Calculated properties

* fluorinated α-Al2O3(0001), with 15.3 F per nm², ligand transfer F* + TiCl4 → Cl* + TiFCl3, which hands Cl to a top Al atom (originally bonded to 3 O and 3 F; already with 2 Cl in place of as many F), 1.37 nm² cell: ωB97M-V//r2SCAN+rVV10 (remark: not checked against measurements; a surface atom is also pulled from its site; the product has a lower form) reaction energy at infinite separation of both reactants and products 2.24 eV, desorption energy of the volatile product 1.27 eV
* a 4-layer stack of GaS in AbbA BccB CbbC BaaB stacking, sites lettered from the bottom, anions in capitals: DFT-LDA (remark: not checked against measurements) mean on-site electrostatic potential of layer 2 with respect to that of layer 1 (layers labeled from the bottom) -17.4 mV, mean on-site electrostatic potential of layer 3 with respect to that of layer 2 (layers labeled from the bottom) 0.7 mV, mean on-site electrostatic potential of layer 4 with respect to that of layer 3 (layers labeled from the bottom) -30.1 mV
* non-crystalline Ga-Zn oxide of metal composition Ga:Zn = 2:1, Zn atom (bonded to 4 O; 3.91 Å from the defect) at an O vacancy (charge 0; the missing O was bonded to 2 Ga and 1 Zn; nearest metals Zn at 1.6 Å, Ga at 1.7 Å, Ga at 2.4 Å, Ga at 3.1 Å and Ga at 3.2 Å): LAK on r2SCAN geometries (remark: such values missed their lab check; a learned potential made the glass) electric quadrupole interaction constant C_Q(⁶⁷Zn) -24.1 MHz
* bimolecular gas-phase O-transfer step from RhCl(PF3)2 + N2O to RhOCl(PF3)2 + N2: transition-state theory with Eckart tunneling on r2SCAN-D4//ωB97X-D3(BJ) (remark: the same calculation in ωB97M-V missed its lab check on rates; spin-contaminated; a lower saddle may exist; needs a change of spin, so may be far slower; a far lower saddle may exist) log10 of the high-pressure-limit rate constant (cm³ molecule⁻¹ s⁻¹) for the singlet pathway at 100 °C -29.9, log10 of the high-pressure-limit rate constant (cm³ molecule⁻¹ s⁻¹) for the singlet pathway at 200 °C -26.3, log10 of the high-pressure-limit rate constant (cm³ molecule⁻¹ s⁻¹) for the singlet pathway at 300 °C -23.8, log10 of the high-pressure-limit rate constant (cm³ molecule⁻¹ s⁻¹) for the singlet pathway at 400 °C -22.1
* wurtzite Al$_{0.75}$Sc$_{0.25}$N alloyed with Hf at 4.17% of the metal sites and C at 4.17% of the non-metal sites, fully relaxed Al$_{34}$Sc$_{12}$Hf$_2$C$_2$N$_{46}$ supercell, one special quasi-random structure: r2SCAN+rVV10 mean atomic charge of Hf from Bader analysis 2.23 e
* the gas-phase dissociative ionization e⁻ + SnMe2(NMe2) → SnMe2 + NMe2⁺ (rearranged) + 2 e⁻: ωB97M-V//ωB97X-D3(BJ) (remark: not checked against measurements) thermodynamic energy threshold E$_{thr}$ at 0 K 7.30 eV
* amorphous phase of In-Ga-Zn-O with 3:2:1 cation stoichiometry, In atom (bonded to 5 O; to 6 O without the defect; 2.43 Å from the defect) at an O vacancy holding one H (charge -1; as H on metal; the missing O was bonded to 2 In, 1 Ga and 1 Zn; nearest metals Ga at 1.9 Å, Zn at 2.1 Å, In at 2.2 Å, In at 2.4 Å and In at 3.6 Å): HSE06 on r2SCAN geometries (remark: such values missed their lab check, which had only other elements; a learned potential made the glass; it may ionize in a larger cell; metals trap two of the electrons, and in HSE06 such forms are almost never as stable as charge +1; the sign means little, as η is near 1) ¹¹⁵In quadrupolar coupling constant C_Q 207 MHz
* zircon (ZrSiO$_4$), N atom occupying an O lattice site (NO), spin magnetic moments of 0 and 1 μB in charge states +5 and +4, respectively, metastable in charge state +4: HISS (remark: it has rearranged away from the named sites; the same atoms are lower as another defect; an unsure charge correction; such values missed their lab check) ΔE$_{rel}$ at q = +5, initial geometry q = +4 3.91 eV, ΔE$_{rel}$ at q = +4, initial geometry q = +5 0.61 eV
* monoclinic P21/c ZrO$_2$ with 6.25% cation-site Tm doping and 1.56% of O sites vacant for charge compensation, fully relaxed Zr$_{30}$Tm$_2$O$_{63}$ supercell, one special quasi-random structure: HSE06 hybrid DFT mean strain-clamped static permittivity, electronic plus ionic 19.0, lowest principal static dielectric constant at constant strain 16.2, middle principal static relative permittivity at fixed strain 19.8, highest principal static relative permittivity at constant strain 21.1
* a-SiO$_2$ terminated by OH at an areal density of 4.1 nm⁻², band of the antisymmetric Mo-Cl stretch of Cl bonded to Mo (mixed with the skeletal bend at Mo bonded to four Cl and two O; skeletal bend at Si bonded to four O; 2 modes per cell) at the reacting site before the step O-H* + O-MoCl4* → (O)2MoCl3* + HCl (earlier: MoCl5 binds at O-H and loses Cl as HCl), simulation cell of 1.5 nm²: r2SCAN+rVV10 (remark: one small patch, and a learned potential made the glass; less sure, as it couples to atoms that were held) band composition (share of the assigned motion) 49 %
* monoclinic ZrO$_2$(-111) bearing 4.5 bridging OH per nm² (hydroxylated), reaction O-AlEt2* + H2O → O-AlEt(OH)* + C2H6 (co-reactant's ligand exchange; following O-H* + AlEt3 → O-AlEt2* + C2H6; the grafted Al is bonded to two O of the surface), simulation cell of area 1.33 nm²: transition-state theory on r2SCAN+rVV10 (remark: this method missed its lab check on barriers; a higher saddle may lie on the way; a lower path may exist; the barrier may be largely the molecule's release from another site) decadic logarithm of the rate of passage over the barrier (s⁻¹ per empty site) starting from gas at 1 Torr and 400 °C 0.2, log10(k$_f$/s⁻¹) at 100 °C starting from the adsorbed pre-reaction complex -8.9, log10(k$_f$/s⁻¹) at 200 °C starting from the adsorbed pre-reaction complex -4.3, log10(k$_f$/s⁻¹) at 300 °C starting from the adsorbed pre-reaction complex -1.4, log10(k$_f$/s⁻¹) at 400 °C starting from the adsorbed pre-reaction complex 0.7
* amorphous phase of In-Ga-Zn-O with 3:1:1 cation stoichiometry, 11 non-hydroxyl O atoms (those within 4 Å of the defect) at interstitial H (charge -1; as a hydroxyl; nearest metals Zn at 2.5 Å, Ga at 2.7 Å, In at 2.7 Å, Zn at 2.7 Å and In at 2.9 Å): r2SCAN meta-GGA (remark: not checked against measurements; a learned potential made the glass; it may ionize in a larger cell; metals trap two of the electrons, and in HSE06 such forms are almost never as stable as charge +1; without the cell's charged background, about 0.2 eV higher per unit of positive charge) average initial-state O 1s core-level binding energy shift relative to the same atoms in the defect-free structure -0.02 eV